Calculated properties

CrMgS2 (C2/c) was studied in a test of r2SCAN's magnetic order (no splitting calculated), where its mean altermagnetic splitting in HSE06 equals 0.000 eV.

ZnMnO2 (I-42d) was studied in HSE, where its mean altermagnetic splitting in HSE06 equals 0.017 eV.

Within HSE, CrBiO3 (R3c) is found to have a mean altermagnetic splitting in HSE06 of 0.049 eV.

Within a test of r2SCAN+U's magnetic order (no splitting calculated), Ti3Hf2Ni2O12 (Pc) (remark: not an altermagnet) is found to have a mean altermagnetic splitting in HSE06 of 0.000 eV.

Cr2GeO5 (C2/c) was studied in HSE, where its mean altermagnetic splitting in HSE06 equals 0.067 eV.

Within a test of r2SCAN+U's magnetic order (no splitting calculated), Cu2MoO5 (C2/m) (remark: not an altermagnet) is found to have a mean altermagnetic splitting in HSE06 of 0.000 eV.

Within a test of r2SCAN+U's magnetic order (no splitting calculated), Ni2GeO4 (Fd-3m) (remark: not an altermagnet) is found to have a mean altermagnetic splitting in HSE06 of 0.000 eV.

Ba2Ru3O8 (C2/m) was studied in a test of r2SCAN's magnetic order (no splitting calculated) (remark: not an altermagnet), where its mean altermagnetic splitting in HSE06 equals 0.000 eV.